Formula  Space group  Theory  Result
orthorhombic cesium copper aluminum fluoride (CsCuAlF6)  Pnma  r²SCAN+U  nearest neighbours (Al–F) 1.79 Å; nearest neighbours (Cu–F) 1.90 Å; nearest neighbours (Cs–F) 3.06 Å
monoclinic strontium gallium arsenide (Sr3Ga2As4)  C2/m  r²SCAN+rVV10  nearest neighbours (Ga–As) 2.39 Å; nearest neighbours (Sr–As) 3.04 Å
monoclinic CsCrGeTe3  P21/m  r²SCAN+rVV10  nearest neighbours (Ge–Te) 2.65 Å; nearest neighbours (Cr–Te) 2.72 Å; nearest neighbours (Cs–Ge) 3.73 Å
monoclinic ordered Na1.5Li0.5HfSe3  C2/m  DFT-r2SCAN  nearest neighbours (Hf–Se) 2.68 Å; nearest neighbours (Li–Se) 2.81 Å; nearest neighbours (Na–Se) 2.90 Å
tetragonal calcium iron silicide (CaFeSi3)  I4mm  DFT-r2SCAN  nearest neighbours (Fe–Si) 2.26 Å; nearest neighbours (Ca–Si) 2.95 Å
NiIr7  Fm-3m  DFT-r2SCAN  nearest neighbours (Ir–Ir) 2.70 Å; nearest neighbours (Ni–Ir) 2.70 Å
triclinic C8H21Cl2NOPdS2  P-1  r²SCAN+rVV10  nearest neighbours (H–O) 0.98 Å; nearest neighbours (N–H) 1.04 Å; nearest neighbours (H–C) 1.09 Å; nearest neighbours (C–S) 1.82 Å; nearest neighbours (N–Pd) 2.05 Å; nearest neighbours (H–Cl) 2.14 Å
hexagonal lanthanum nickel arsenide (LaNiAs)  P-6m2  DFT-r2SCAN  nearest neighbours (Ni–As) 2.40 Å; nearest neighbours (La–As) 3.16 Å